Simulation summary

According to r²SCAN on r²SCAN+rVV10 geometries, the reaction Si-O + HCl → Si-Cl + H-O of one molecule with one Si-O bond in amorphous SiOCN (hydrogen content 11 at.%, cell composition Si<sub>40</sub>O<sub>40</sub>N<sub>18</sub>C<sub>10</sub>H<sub>14</sub>) (one typical site, d(Si–O) = 1.66 Å, ∠Si–O–Si = 120°, attacked Si coordination 2 O + 1 N + 1 C, leaving O coordination 2 Si) (remark: not checked against measurements; the glass is a bond-switching model) has an energy of the molecule beside the bond before it reacts (relative to the free gas and the empty glass) of 0.18 eV.
According to ωB97X-D3(BJ), the gas-phase protolysis Ru(CH2CHCH2)2(cod) + HCOOH → Ru(CH2CHCH2)(HCOO)(cod) + CH3CHCH2 (cod: 1,5-cyclooctadiene) has an activation entropy at 298 K and 1 bar (from separated reactants, singlet path) of -166.9 J/(mol K) and a zero-point contribution to the activation enthalpy (from separated reactants, singlet path) of -9.1 kJ/mol.
According to HSE, the V<sub>Si</sub>–Cl<sub>C</sub> center in 4H-silicon carbide (ground-state configuration in each charge state) (remark: not checked against measurements) has a lowest principal value of the elastic dipole (positive if it expands the crystal) (charge 0) of 7.2 eV, a middle principal value of the elastic dipole (positive if it expands the crystal) (charge 0) of 11.2 eV and a highest principal value of the elastic dipole (positive if it expands the crystal) (charge 0) of 15.0 eV.
According to DD-r²SCAN, Be on C's site next to Be on C's site in C in Fd-3m (in its lowest form at each charge) has a lowest principal value of the elastic dipole (positive if it expands the crystal) (charge -2, Fermi level at the valence band top) of 5.4 eV, a middle principal value of the elastic dipole (positive if it expands the crystal) (charge -2, Fermi level at the valence band top) of 30.9 eV and a highest principal value of the elastic dipole (positive if it expands the crystal) (charge -2, Fermi level at the valence band top) of 30.9 eV.
According to harmonic transition-state theory on r²SCAN+rVV10//rev-vdW-DF2, the reaction RuH<sub>2</sub>* + H* → RuH* + H<sub>2</sub>* on the Al/Ru-terminated RuAl(110) surface (remark: the same calculation in rev-vdW-DF2 missed its lab check on barriers; the energy of spin polarization is rev-vdW-DF2's; probably too high; only an estimate, as no saddle converged; the slab's lower magnetic state isn't used) has a log10 of the forward rate constant in s⁻¹ (200 °C, per site at unit coverages) of -2.6, a log10 of the forward rate constant in s⁻¹ (300 °C, per site at unit coverages) of 0.8 and a log10 of the forward rate constant in s⁻¹ (400 °C, per site at unit coverages) of 3.1.
According to LC-ωPBE, a Si dangling bond with three Si back-bonds in the near-interface region of Si(001) covered by HfO<sub>2</sub> (0.6 Å into the Si from interface 1, the upper (001) face of Si against HfO2, total charge 0, reaction: Si• + H2 → Si-H + H) (remark: one path at one site in one model; the same calculation in HSE06 missed its lab check) has a reaction energy from separated reactants to separated products of 1.10 eV.
At the HSE06 on r²SCAN+rVV10 geometries level, Sc/H co-doped o-HfO<sub>2</sub> (nonpolar Pbcn, Sc on 6.25% of cation sites, H on 3.12% of anion sites) (fully relaxed Hf<sub>30</sub>Sc<sub>2</sub>O<sub>62</sub>H<sub>2</sub> supercell, one special quasi-random structure) (remark: not checked against measurements) shows an energy relative to the polar Pca21 phase of 12.1 meV per formula unit.
According to optB86b-vdW on r²SCAN geometries, chromium diffusion via vacancies in V<sub>2</sub>AlC (vanadium aluminum carbide) in P6<sub>3</sub>/mmc, #194 (replacing aluminum, with an aluminum-site vacancy as its partner) (remark: not checked against measurements; activation energies built on it missed their lab check) has a migration barrier (within the (001) plane) of 1.01 eV and a top of the highest hop in which the guest moves (above the lowest guest-vacancy pair) of 1.01 eV.